DFT results

HSE06 predicts that a neutral As-on-Ga antisite defect (site 7 of 7) in Ga7P4As3 (space group Cm) (42-atom supercell, referenced to the pure elements) (remark: doubtful: it includes the strain energy of another functional's geometry) has an E_form of 2.80 eV.

r2SCAN gives a neutral Sb-on-In antisite defect (site 3 of 3) in ordered In0.375Al0.625P0.75Sb0.25 (space group Cm) (48-atom supercell, referenced to the pure elements) an E_form of 2.49 eV.